First-principles data

compound  symmetry  method  E_surf [J m⁻²]
monoclinic Y₂Mg₃ONSe₃Br(101) surface  #11  r2SCAN+rVV10  0.80